Simulation summary

crystal; space group; method; calculated excess of the optical onset over the energy gap [eV]; direct optical absorption onset E_onset at 10 μm⁻¹ [eV]; direct contribution to the absorption coefficient at 589 nm [per μm]; ideal PCE at 0.5 μm absorber thickness (direct transitions only) [%]
Li2Sr2AsP; P-6m2; r2SCAN shifted to the HSE06 gap; 0.13; 2.86; 1.2; 19.0